{"formula": "K2Re3S6", "sg": "C2/c", "xc": "r2SCAN+rVV10", "ρ [g/cc]": 5.85, "energy above the convex hull of competing phases [meV/atom]": -80, "E_coh per atom [eV/atom]": 4.97}
{"formula": "triclinic Bi2O5S", "sg": "P1, No. 1", "xc": "HSE06", "average volume per atom [A^3/atom]": 14.8}
{"formula": "trigonal Ir2LaO6", "sg": "P-31m, No. 162", "xc": "r²SCAN", "modulus of rigidity [GPa]": 43, "E [GPa]": 119}
{"formula": "(0001)-oriented trigonal Al2Co2Si surface", "sg": "P-3m1, No. 164", "xc": "RPBE", "RPBE adsorption energy of OH [eV]": -0.82, "Cl adsorption energy (RPBE) [eV]": -1.28, "RPBE ΔΔE_ads (Cl − OH) [eV]": -0.46}
{"formula": "8H-CSi", "sg": "P63mc, No. 186", "experiment": "CSi (phase not stated): shear modulus 174 GPa (ceramic, reaction bonded, density 3210 kg/m3); CSi (α, P63mc): Young's modulus 390 GPa (ceramic, sintered)", "xc": "r2SCAN+rVV10", "modulus of rigidity [GPa]": 203, "E [GPa]": 470}
{"formula": "tetragonal CFeTh", "sg": "P42/mmc, No. 131", "xc": "r²SCAN", "formation enthalpy [eV/atom]": -0.27}
{"formula": "MnFeAs", "sg": "P-62m", "case": "(11-21) surface", "xc": "r²SCAN", "E_ads(H) from r2SCAN [eV]": -0.60}
{"formula": "SiTeS", "sg": "P21/c", "xc": "an optimally tuned hybrid (PBE-based, with a spin-orbit correction)", "calculated difference between the minimum direct gap and the fundamental gap with the optimally tuned hybrid functional [eV]": 0.09}
{"formula": "monoclinic Ca2MnNd2NiO8", "sg": "P21, No. 4", "xc": "r²SCAN", "formation enthalpy [eV/atom]": -2.88}
{"formula": "Sc6CoTe2", "sg": "P-62m", "xc": "r²SCAN", "maximum magnetic moment on an individual atom [Bohr magnetons]": 1.12, "net magnetization [T]": 0.00, "Fermi-level spin polarization magnitude [%]": 0.00, "energy of the lowest non-ferromagnetic order relative to the ferromagnetic state [meV per magnetic atom]": -16}
{"formula": "monoclinic double perovskite GdO6Sr2Ta", "xc": "HSE06", "calculated energy gap [eV]": 5.29}
{"formula": "CaTm2Te4", "sg": "P2/m", "xc": "r2SCAN+rVV10", "remark": "4f levels left out", "calculated energy gap [eV]": 0.88}
{"formula": "cubic F2Sn", "sg": "Fm-3m, No. 225", "experiment": "F2Sn (C2/c): formation enthalpy -648.5 kJ/mol (298.15 K)", "xc": "PBE0", "formation enthalpy [eV/atom]": -2.16}
{"formula": "orthorhombic Ge3La3Pt", "sg": "Imm2, No. 44", "xc": "r²SCAN", "formation enthalpy [eV/atom]": -1.02}
{"formula": "monoclinic MoP8S16Se7Zn8", "sg": "Cm, No. 8", "xc": "r2SCAN+D4", "ρ [g/cc]": 3.79, "energy above the convex hull of competing phases [meV/atom]": 150}
{"formula": "triclinic Ag7Cd4NaS16Si4", "sg": "P1, No. 1", "xc": "r2SCANh", "average volume per atom [A^3/atom]": 22.4}